{"formula": "K2NaSrCaY3Mn4O16", "sg": "P1", "xc": "DFT (r2SCAN)", "remark": "the magnetic order is undecided", "magnetic moment [μB per atom]": 0.43}